DFT results

| crystal | space group | system | functional | remark | ω_max(Γ) [cm^-1] |
|---|---|---|---|---|---|
| cubic La4N3 | Pm-3m, cubic | - | PET-MAD-S 1.6 (machine-learned potential) | without LO-TO splitting | 248 |
| tetragonal BiTlF4 | P4/mmm, tetragonal | - | GGA-PBEsol | without LO-TO splitting | 363 |
| rhombohedral InHfSe2 | R-3m, rhombohedral | - | SevenNet-l3i5 (machine-learned potential) | without LO-TO splitting | 238 |
| PdTe2 | P-3m1 | - | DFT-LDA | without LO-TO splitting | 190 |
| tetragonal Na6S2Se | I4/mmm, tetragonal | - | DFT-LDA | without LO-TO splitting | 271 |
| orthorhombic Cu5Co | Cmmm, orthorhombic | - | PET-OMat-S (machine-learned potential) | without LO-TO splitting | 255 |
| rhombohedral BiK2LiF6 | R-3, rhombohedral | - | HISS | without LO-TO splitting | 476 |
| Hf2GaC | R-3m | - | r²SCAN | without LO-TO splitting | 591 |
| rhombohedral SnY2CaO6 | R3, rhombohedral | +4.5% equibiaxial strain in (10-10) | HSE | without LO-TO splitting | 577 |
| tetragonal Ta7Ti | P4/mmm, tetragonal | - | EAM (force field) | without LO-TO splitting | 227 |
| tetragonal Cd2RbCsP2 | P4mm, tetragonal | -0.8% equibiaxial strain in (001) | r²SCAN | without LO-TO splitting | 250 |
| tetragonal SnCuRu | P4/nmm, tetragonal | - | PET-MAD-S 1.6 (machine-learned potential) | without LO-TO splitting | 207 |